bare NiSi(010), in the setting Pnma, whose b is the shortest axis, surface Si atom (bonded to 4 Ni and Si, and to Cl and Mo of the adsorbate; 0.2 Å above the adsorbate-free surface's top heavy atom) beside intact adsorbed MoOCl4, coverage 0.89 per nm² by RPBE ΔSCF on r2SCAN+rVV10 geometries (remark: its lab check passed, but had no case like this; the thin slab distorts; the surface is metastable, as it has a lower form; at best metastable, as a reacted form is lower) → Si 2p3/2 BE (vs. E<sub>F</sub>, one-point calibration to experiment) 99.86 eV, Si 2p3/2 chemical shift referenced to the substrate's own Si 2p3/2 line 0.18 eV